Formula, Symmetry, Case, Functional, Remark, Result
CoPdNi2, R-3m, -, DFT (PBEsol), -, DOS near EF (about ±0.4 eV) 1.231 states/eV per atom; electron spin polarization in an energy window around EF -60.92 %; largest single-site spin moment (m_max) 1.785 μB
BaSrHgSn, P4/mmm, 2 + 2 superlattice, HSE06 hybrid DFT, -, DOS near EF (about ±0.4 eV) 0.342 states/eV per atom
Co4LiGaGe2, P4/mmm, periodic 1/1 multilayer, PBEsol+SOC, -, DOS near EF (about ±0.4 eV) 0.603 states/eV per atom
WAs, Pnma, -, rSCAN, -, DOS near EF (about ±0.4 eV) 0.483 states/eV per atom
BaPt2BiSb, P21/m, -, DFT (PBEsol), -, DOS near EF (about ±0.4 eV) 0.523 states/eV per atom
orthorhombic PtSi, Pnma, -, LAK, -, DOS near EF (about ±0.4 eV) 0.226 states/eV per atom
ruthenium carbide, P-6m2, -, AM05, -, DOS near EF (about ±0.4 eV) 0.584 states/eV per atom
Zr6Ga2CN, C2/m, 1 + 1 superlattice, WC, -, DOS near EF (about ±0.4 eV) 0.649 states/eV per atom
Mn2FeIr2CoAl2, P-4m2, -, r2SCAN meta-GGA, doubtful: the cell's symmetry or starting geometry may have kept it from a lower structure, DOS near EF (about ±0.4 eV) 0.568 states/eV per atom; electron spin polarization in an energy window around EF -2.05 %
Ca4Co3Ir3Pb2, R-3m, periodic 2/2 multilayer, DFT (PBEsol), -, DOS near EF (about ±0.4 eV) 1.003 states/eV per atom; electron spin polarization in an energy window around EF -30.11 %; largest single-site spin moment (m_max) 1.235 μB
MgCoNiIn, F-43m, -, DFT-LDA, -, DOS near EF (about ±0.4 eV) 0.626 states/eV per atom; largest single-site spin moment (m_max) 0.000 μB
BaSr3In4As2P2, Cm, periodic 2/2 multilayer, HISS, doubtful, DOS near EF (about ±0.4 eV) 0.167 states/eV per atom